Simulation summary

With PBEsol with a finer k-mesh on r2SCAN+rVV10 geometries, we obtain for a ferroelectric o-phase (Pca21) Hf0.5Zr0.5O2 (001) layer between two grounded Ti-terminated TiN (111) contacts (8 cation planes thick, ordered alloy, rock-salt TiN strained to fit the film, abrupt single-domain model, polarization counted from cubic fluorite, polarized from bottom to top, with one added O atom between cation planes 3 and 4 from the bottom, one per 79 Å², neutral cell) (remark: not checked against measurements; the film became distorted at an interface) an incorporation energy of the added O relative to O2 at 0 K, uncorrected of -2.78 eV. With ωB97X-D3(BJ), we obtain for the transition state of the gas-phase abstraction Pt(MeCp)(CH3)3 + O → Pt(MeCp)(CH2)(CH3)2 + OH (triplet path) an imaginary frequency magnitude of 831 cm^-1, an overall charge on the first reactant's atoms by Hirshfeld (stockholder) partitioning of 0.15 e and a summed atomic spin populations Σρ_spin of the reactant 1 fragment of 0.50.